Calculated properties

crystal, case, theory, shortest bonded Au–Cl distance [angstrom], maximum Au–Cl bond length [angstrom], d(Au–OH) [angstrom], r(Au–O_water) [angstrom]
[AuCl2(OH)(H2O)](aq), "square planar, singlet", B3LYP-D4/C-PCM with no outer waters, 2.320, 2.328, 1.954, 2.091